| Formula | Symmetry | Method | Result | measured |
|---|---|---|---|---|
| AgInTe2 (silver indium telluride) | R-3m, #166 | HSE06 | theoretical bandgap 0.00 eV | AgInTe2 (I-42d): band gap = 0.95 eV (300 K, thermal gap) |
| tetragonal As2BaNi2 | I4/mmm, #139 | r²SCAN | formation energy -0.75 eV per atom | - |